First-principles data

Calculations on a single rhenium atom on the (111) face of rhodium (no reaction with the surface) with RPBE (remark: the same calculation in r2SCAN+rVV10 missed its lab check) yield an atomic binding energy to the surface, referenced to the atom in vacuum (positive if bound) of 4.60 eV.

Calculations on a single Fe atom adsorbed on clean MgO(100) (no reaction with the surface) with r2SCAN+rVV10 (remark: this method missed its lab check) yield an atomic binding energy to the surface, referenced to the atom in vacuum (positive if bound) of 1.71 eV.

Calculations on an isolated Mg adatom on a 1T-HfS<sub>2</sub> monolayer (no reaction with the surface) with rev-vdW-DF2 (remark: the same calculation in r2SCAN+rVV10 missed its lab check) yield an atomic binding energy to the surface, referenced to the atom in vacuum (positive if bound) of 1.34 eV.

Calculations on a single Ir adatom on fluorinated α-Al2O3(0001), with 15.3 bridging F per nm² (unreacted with the surface) with rev-vdW-DF2 (remark: the same calculation in r2SCAN+rVV10 missed its lab check) yield an atomic binding energy to the surface, referenced to the atom in vacuum (positive if bound) of 0.17 eV.

Calculations on a single Cu adatom on bare monoclinic WO3(001) (unreacted with the surface) with r2SCAN+rVV10 (remark: this method missed its lab check) yield an atomic binding energy to the surface, referenced to the atom in vacuum (positive if bound) of 3.50 eV.

Calculations on a single Re adatom on bare cubic TaN(100), distorted (unreacted with the surface) with GGA-PBEsol (remark: the same calculation in r2SCAN+rVV10 missed its lab check; rests on an intact structure that is metastable against reacting with the surface; a soft, vacancy-free slab, unlike the real crystal) yield an atomic binding energy to the surface, referenced to the atom in vacuum (positive if bound) of 4.99 eV.

With HSE06+D3(BJ)//r2SCAN+rVV10, we obtain for a single Pd adatom on hydroxylated monoclinic HfO2(-111), with 2.3 terminal OH and 2.3 bridging OH per nm² (no reaction with the surface) (remark: the same calculation in r2SCAN+rVV10 missed its lab check) an atomic binding energy to the surface, referenced to the atom in vacuum (positive if bound) of 2.17 eV.

Calculations on an isolated Mg atom on a single MoSe<sub>2</sub> layer (no reaction with the surface) with rev-vdW-DF2 (remark: the same calculation in r2SCAN+rVV10 missed its lab check) yield an atomic binding energy to the surface, referenced to the atom in vacuum (positive if bound) of 0.36 eV.

With r2SCAN+rVV10, we obtain for a single W atom adsorbed on graphene (no reaction with the surface) (remark: this method missed its lab check) an atomic binding energy to the surface, referenced to the atom in vacuum (positive if bound) of 0.58 eV.

Calculations on a single Au adatom on α-cristobalite SiO2(101) with 2.4 OSiMe3 and 2.4 OH per nm² (no reaction with the surface) with rev-vdW-DF2 (remark: the same calculation in r2SCAN+rVV10 missed its lab check; may include a change of the surface itself; an atom lies within the surface) yield an atomic binding energy to the surface, referenced to the atom in vacuum (positive if bound) of 0.46 eV.

Calculations on a single Ni atom adsorbed on clean RuO<sub>2</sub>(110) (no reaction with the surface) with r2SCAN+rVV10 (remark: this method missed its lab check; the slab's magnetism may be an artefact) yield an atomic binding energy to the surface, referenced to the atom in vacuum (positive if bound) of 3.37 eV.

Calculations on an isolated Ta atom on the clean (10-10) surface of wurtzite-phase ZnO (allowing chemical reaction with the surface) with r2SCAN+rVV10 (remark: this method missed its lab check; may include a change of the surface itself; it reacts with the surface, and a lower structure may well be missing) yield an atomic binding energy to the surface, referenced to the atom in vacuum (positive if bound) of 8.66 eV.

Calculations on a single Bi adatom on a free monolayer of MoS2, with one top S in 16 missing (no reaction with the surface) with HSE06+D3(BJ)//r2SCAN+rVV10 (remark: the same calculation in r2SCAN+rVV10 missed its lab check) yield an atomic binding energy to the surface, referenced to the atom in vacuum (positive if bound) of 3.73 eV.

Calculations on a single Mg adatom on bare C54-TiSi2(001) (no reaction with the surface) with r2SCAN+rVV10 (remark: this method missed its lab check; rests on an intact structure that is metastable against reacting with the surface; the thin slab distorts; the surface is metastable, as it has a lower form) yield an atomic binding energy to the surface, referenced to the atom in vacuum (positive if bound) of 1.24 eV.

Calculations on a single Sb atom adsorbed on clean InP(110) (no reaction with the surface) with GGA-PBEsol (remark: the same calculation in r2SCAN+rVV10 missed its lab check) yield an atomic binding energy to the surface, referenced to the atom in vacuum (positive if bound) of 2.25 eV.

Calculations on a single Ti adatom on bare rutile TiO2(110) (unreacted with the surface) with HSE06+D3(BJ)//r2SCAN+rVV10 (remark: the same calculation in r2SCAN+rVV10 missed its lab check; the intact adatom is only metastable; the program warned about an electronic state; depends on the slab's thickness) yield an atomic binding energy to the surface, referenced to the atom in vacuum (positive if bound) of 4.70 eV.